Within r2SCAN, Ca2NF (space group R-3m) is found to have a hole effective mass in the ab plane of 4.5 m₀ and a hole mass parallel to the c-axis of 31 m₀.